Calculated properties

GGA-PBEsol predicts that L12 TiCo3 (Pm-3m) (remark: doubtful) has a density of states within about 0.2 eV of the Fermi level of 1.284 states/eV per atom and a spin polarisation near the Fermi level of -47.67 %.
PBE+D3(BJ) predicts that Sn3Se4Te2 (P-3m1) (+2% biaxial strain in the (0001) plane, other dimensions held) has an energy relative to the unstrained cell of 6.689 meV/atom and a mean in-plane stress, positive in tension of 1.953 GPa.